First-principles data

LDA on r2SCAN+rVV10 geometries predicts that the Al_Hf–V_O complex at the head-to-tail 90° (011) domain wall in orthorhombic Pca21 Hf0.5Zr0.5O2 (a twin that exchanges b and c, by the operation (a,c,b), cations ordered in planes that alternate along a, charge +1, defect at (0, 0, 0) and (0.25, -0.25, -0.25) of the non-polar parent's cell, 3-fold O site, one defect per 75 Å² of wall) (remark: not checked against measurements; the periodic cell distorts the wall's potential step; the wall slides freely from some places; uncorrected for its images' field, which can attract the wall) has an E_bind (defect–wall, positive when attractive) of 0.706 eV.
r2SCAN+rVV10 predicts that interstitial O at the coincidence interface of Al3Sc(111) with two sheets of graphene (0.87 nm² per solute atom, 3:16 coincidence of surface unit cells, 30° in-plane rotation, strain in graphene of 1.8% and 1.8%) (remark: the same calculation in r2SCAN missed its lab check; an idealized interface, with no sites tried inside the graphene) has a Rice-Wang change in cleavage work per impurity atom (negative when embrittling), impurity left on the Al3Sc side of the cleaved interface of -0.01 eV and a ΔW_sep (solute on the Al3Sc fracture surface) of 0.00 J m-2.
r2SCAN-D4//ωB97X-D3(BJ) predicts that the gas-phase dissociation RhMe(CO)4 → Rh(CO)4 + CH3 (remark: not checked against measurements) has a dissociation energy at 0 K of 1.83 eV.
optB88-vdW//r2SCAN+rVV10 predicts that the reaction O-H* + SiHCl3 → O-SiCl3* + H2 on amorphous Al2O3 with 7.2 OH per nm² (1.11 nm² cell) (remark: not checked against measurements; one patch of a glass that a learned potential made; other bonds change too; the slab has a lower form) has a ΔE_rxn (separated reactants → adsorbed products) of -1.44 eV, an energy of the separated products relative to the separated reactants of -1.40 eV and an energy of desorption of the volatile product of 0.04 eV.
r2SCAN with a full core hole gives an O atom (of a hydroxyl; neighbours Zn at 2.12 Å (which has 4 O), In at 2.22 Å (6 O), In at 2.23 Å (5 O); H at 0.975 Å; 0.97 Å from the defect) at interstitial H (charge +1; as a hydroxyl; nearest metals In at 2.5 Å, Zn at 2.6 Å, In at 2.8 Å, In at 2.8 Å and Zn at 2.8 Å) in amorphous In-Ga-Zn-O (In:Ga:Zn = 3:1:1) (broadened by 1 eV, energy scale aligned to the experimental peak of ZnO) (remark: such values missed their lab check; a learned potential made the glass; includes a lasting rearrangement of the glass) an O K-edge absorption threshold (taken at a cross-section of 0.25 Mb) of 533.23 eV, a centroid energy of the O K-edge absorption spectrum between 528 and 548 eV of 539.57 eV, an O K-edge XANES peak energy (peak 1 of 3) of 535.5 eV, a photon energy of O K-edge absorption peak 2 of 3 of 539.5 eV and an O K-edge XANES peak position (peak 3 of 3) of 541.3 eV.
r2SCAN-D4//ωB97X-D3(BJ) predicts that the metathesis reaction BCl3 + SiH3N(CH3)2 → BCl2N(CH3)2 + SiH3Cl in the gas phase (remark: not checked against measurements) has a H(products) − H(reactants) at 298 K of -105.9 kJ/mol.
optB88-vdW//r2SCAN+rVV10 predicts that (dimethylamino)trimethylsilane adsorbed on bare WC(0001), ending in W (0.88 nm² supercell) (remark: not checked against measurements; a lower, reacted state exists) has a molecular adsorption energy, E(surface + molecule) − E(surface) − E(molecule) of -1.19 eV.
rev-vdW-DF2 gives Si(nPr)(OMe)3 adsorbed on Ru(0001), with a full layer of H in fcc hollows (adsorbed without dissociation, 0.63/nm²) (remark: not checked against measurements) an electronic adsorption energy ΔE_ads, exothermic negative of -0.68 eV.
HSE06 on r2SCAN geometries gives an H atom (neighbours Zn at 1.74 Å (which has 4 O), In at 2.12 Å (4 O); nearest O at 2.25 and 2.40 Å; H at 2.13 Å) with the most spin in its sphere at an O vacancy holding two H (charge +1; as two H on metals; the missing O was bonded to 2 In, 1 Ga and 1 Zn; nearest metals In at 2.1 Å, Zn at 2.2 Å, Ga at 2.3 Å, In at 2.7 Å and Zn at 3.1 Å) in non-crystalline InGaZnO4 (remark: a learned potential made the glass; the structure isn't a minimum in HSE06; this form is never the stable one in HSE06) a ¹H isotropic hyperfine coupling constant of 949 MHz, a weakest principal hyperfine coupling to the hydrogen-1 nucleus of 945 MHz, a middle eigenvalue of the ¹H hyperfine matrix (ordered by magnitude) of 947 MHz and a strongest principal hyperfine coupling to the hydrogen-1 nucleus of 953 MHz.
PBE0-D3(BJ) gives the gas-phase reaction InMe2(dmp) + NH3 → InMe2(NH2) + NMe2Pr (dmp: 3-dimethylaminopropyl) (remark: not checked against measurements; the barrier from the reactants' complex may be much higher) an enthalpy of activation at 298 K (one step, relative to separated reactants) of 101.5 kJ/mol and an activation entropy at 298 K and 1 bar for a single step, relative to separated reactants of -154 J/(mol K).
RPBE//rev-vdW-DF2 predicts that the reaction Rh(EtCp)(cod)* + O* → Rh(cyclo[CH2CH2CHCHCH2CHCHCH])(EtCp)* + OH* on Rh(111) (cod: 1,5-cyclooctadiene) has a transition-state energy relative to the separately adsorbed reactants of 1.79 eV.
LC-ωPBE predicts that the Si_3≡Si• defect near the interface of SiO2 on Si-strained Si0.75Ge0.25(001) (0.8 Å into the Si0.75Ge0.25 from interface 2, total charge 0, reaction: Si• + H2 → Si-H + H) (remark: one path at one site in one model; the released atom ends up bonded, not free; an end point may not be fully relaxed; the path dips below its end; the same calculation in HSE06 missed its lab check) has an Ea,rev of 0.83 eV and a reaction energy ΔEr (EFS − EIS) of 0.32 eV.
rev-vdW-DF2 predicts that MoCp(CO)2(NO) adsorbed on Mo(321) precovered with 1.8 (Cp) per nm² (1.67 nm² cell) (remark: an adsorbed state may be short-lived) has a shortest Mo(adsorbate)–Mo(surface) bond length of 2.85 Å, a d_min(C–Mo), adsorbate C to surface Mo of 2.15 Å, a d_min(O–Mo), adsorbate O to surface Mo of 2.09 Å, a d_min(N–Mo), adsorbate N to surface Mo of 2.05 Å, a longest intra-adsorbate Mo-C bond length of 2.36 Å and a longest C–C bond in the adsorbed species of 1.43 Å.
HSE06 ΔSCF on r2SCAN geometries gives Pt_Zr in baddeleyite (O2Zr) (charge 0, atom: Pt with 6 O at 1.98 to 2.14 Å, part of the defect) (remark: such values missed their lab check, which had only other elements) a Pt 4f binding energy minus that of platinum substituting for zirconium in charge state -2 of 3.22 eV.
HSE06 on r2SCAN geometries predicts that a periodically ordered alloy containing 1 Al_Si per 16 Si lattice sites in Si (Fd-3m) (cell formula Si15Al, SG F-43m, charge 0, shear plane (111), shear direction [11-2], other σij = 0) (remark: on a coarse k-mesh that may miss the band edges) has an E_LUMO − E_HOMO at the r²SCAN σ_max (0 in case of carrier doping by the impurity) of 0.00 eV.
r2SCAN on r2SCAN+rVV10 geometries gives one Ne atom in a-SiC:H with 42 at.% H (modeled as Si40C44H60) (most stable site in a single supercell, center 2.37 Å from the nearest unperturbed host atom, shortest guest–host distance d(Ne–H) = 2.42 Å) (remark: not checked against measurements; the glass is a bond-switching model) a dissolution energy (referenced to the free gas, negative if favorable) of -0.01 eV.
r2SCAN on r2SCAN+rVV10 geometries predicts that an O atom (in C5MoO5; bonded to C; one of 3 alike) of reacted Mo(CO)6 (split into C5MoO5 (on W) and CO (on W)) on adsorbate-free W (110) facet (adsorbed at an areal density of 0.88/nm²) (remark: other products may be lower) has a ground-state q_Bader(O) of -1.15 e, a net Bader charge of the core-ionized oxygen atom, core-hole charge included of -0.73 e, a ΔN_Bader of the adsorbate (core-hole state minus ground state, overestimates charge transfer) of 0.91 and a range of initial-state O 1s core-level shifts among like atoms (max − min) of 0.32 eV.
HISS + transition-state theory with r2SCAN prefactors predicts that H at an interstitial site in amorphous In-Ga oxide (In:Ga = 1:2 at. ratio) (independent structural model 1 with 180 atoms) (remark: a learned potential made the glass; the activation energy is too high, to judge by measurements) has a log10 of the defect diffusivity in cm²/s, charge +1, 100 °C of -22.0, a log10 of the defect diffusivity in cm²/s, charge +1, 200 °C of -17.6, a log10 of the defect diffusivity in cm²/s, charge +1, 300 °C of -14.7 and a log10 of the defect diffusivity in cm²/s, charge +1, 400 °C of -12.7.
ωB97M-V/SMD//B3LYP-D4 gives the NH3-facilitated splitting of the Si–N linkage of Si(NH2)3-NH2 (a molecular model of silicon nitride) by water in aqueous media (plus 3 explicit H2O, etchant conc. 1 M, proceeding associatively) (remark: this method missed its lab check; ωB97M-V's Si-N barriers are far below those from measured etch rates) a gas-phase electronic component of the free-energy barrier at 25 °C of -31.6 kJ/mol, a continuum solvation contribution to ΔG‡ at 25 °C of 23.0 kJ/mol, a zero-point energy contribution to the Gibbs free energy of activation at 25 °C of 19.4 kJ/mol, a thermal correction to ΔH‡ at 25 °C (ZPE not included) of -7.1 kJ/mol and a −TΔ‡S (25 °C) of 67.1 kJ/mol.
r2SCAN+rVV10//rev-vdW-DF2 gives the reaction Ni(CH3N(CH2)CH2CH2N(CH3)CH3)* → Ni* + CH3N(CH2)CH2CH2N(CH3)CH3* on Al/Ni-terminated NiAl(110) (remark: this method puts whole depositions too far uphill) a reaction energy for separately adsorbed reactants and products of 0.63 eV.
HSE06 gives the V_O-C_N associate in sinoite (N2OSi2) (charge +2, spin 1/2, about C1 symmetry, nucleus: N with 3 Si at 1.71 to 1.74 Å, 2.84 Å from the atom with the most spin) a nitrogen-14 hyperfine interaction tensor eigenvalue closest to zero of 4.84 MHz, an intermediate-magnitude principal value of the ¹⁴N hyperfine tensor of 4.89 MHz, a largest-magnitude principal component of the nitrogen-14 hyperfine interaction of 9.83 MHz and a core-polarization contribution to the ¹⁴N isotropic hyperfine coupling constant of -1.44 MHz.
r2SCAN+rVV10 gives P42/nmc tetragonal ZrO2, Y on 6.25% of cation sites, compensating O vacancies on 1.56% of O sites (no applied stress, one SQS realization with cell contents Zr30Y2O63) (remark: this method missed its lab check) an εr^S (static, mean) of 40.9, a smallest principal component of the clamped static dielectric tensor of 20.8, a second-largest principal static permittivity at constant strain of 50.4 and a highest principal component of the static clamped-strain permittivity of 51.4.
LDA predicts that wurtzite GaN with Li on 4.17% of the cation sites and P on 4.17% of the cation sites (stress-free, one quasi-random Ga44Li2P2N48 cell) (remark: not checked against measurements) has a lattice constant a of 3.141 Å and a lattice constant c of 5.123 Å.
r2SCAN on HSE06 geometries gives Cr_Si in beta-N4Si3 (charge -2, spin 2, about Cs symmetry, nucleus: Si with 4 N at 1.64 to 1.76 Å, 3.08 Å from the atom with the most spin, mean of 2 alike) a N↑ − N↓ in the atom's Voronoi cell of 0.022 electrons.
r2SCAN+rVV10 gives the ligand transfer F* + HI → I* + HF, which hands I to a top Hf atom (originally bonded to 5 F and 3 O) on m-HfO2(-111) fluorinated to 18.3 F per nm² (1.31 nm² surface cell) (remark: the starting site has a lower form; the surface is metastable, as it has a lower form) an equilibrium length of the newly formed I-Hf bond in the optimized product structure of 2.76 Å.
RPBE predicts that Zr on Fe's site in bcc Fe (Im-3m) (remark: this method missed its lab check) has an Ω_rel of 11.3 Å3, a dE_f/dε for biaxial strain in the (110) plane, tension positive of -139 meV/% and a ∂E_form/∂ε for [100] uniaxial loading with free lateral relaxation, tensile strain positive of -37 meV/%.
CCSD(T)//ωB97X-D3(BJ) gives the gas-phase dissociative electron attachment e⁻ + InH2(NMe3) → InH2⁻ + NMe3 (remark: not checked against measurements) an Eth (thermochemical, 0 K) of -0.57 eV.
transition-state theory on rev-vdW-DF2//r2SCAN+rVV10 predicts that the reaction H* + H* → H2(g) (recombinative desorption) at facing atoms of two dimer rows (Ge-H and Ge-H) on Si(001)-(2×1):H (2.36 nm² surface cell) (remark: r2SCAN+rVV10 missed its lab check on barriers; the path was followed in a higher electronic state) has a log10 of the rate constant in s⁻¹ at 400 °C of 1.1, a log10 of the rate constant in s⁻¹ at 600 °C of 4.0, a log10 of the rate constant in s⁻¹ at 800 °C of 5.8 and a log10 of the rate constant in s⁻¹ at 1000 °C of 7.0.
ωB97M-V//ωB97X-D3(BJ) gives the dissociative attachment process e + WOCl2 → Cl + WOCl⁻ in the gas phase (remark: not checked against measurements; a ground state's spin is unsure) an Eth (thermochemical, 0 K) of 2.71 eV.
r2SCAN predicts that Al substituting for Rh at the Σ3 (111)[1-10] symmetric tilt grain boundary in CsCl-type RhAl (substituting on the most compressed Rh site, one antisite atom per 0.61 nm²) (remark: not checked against measurements; the antisite atom relaxes over 1 Å off that site) has an E_seg vs. substitutional solute in bulk RhAl (E_seg < 0: segregation favored) of -1.80 eV.
r2SCAN gives Ag_i in low quartz (O2Si) (in the q = +1 charge state) (remark: such values missed their lab check; the frozen core may make Si's shifts 10 to 20% too large) a silicon 2p initial-state chemical shift in binding energy, referenced to the perfect lattice and averaged over the 2 atoms in the lower-valued of 2 distinct sets lying 2.9 Å from the centre of the defect of 1.10 eV, a mean Si 2p BE shift vs. defect-free bulk in the initial-state approximation (2 atoms 2.9 Å from the defect centre, higher-valued of 2 groups at this distance) of 1.27 eV and an initial-state Si 2p BE shift vs. the perfect crystal (avg. of 2 atoms, 3.3 Å from defect center) of 0.99 eV.
r2SCAN-D4//ωB97X-D3(BJ) gives the gas-phase ion-pair formation e⁻ + As(OEt)3 → As(OEt)2⁺ + OEt⁻ + e⁻ (remark: not checked against measurements) an Eth (thermochemical, 0 K) of 8.31 eV.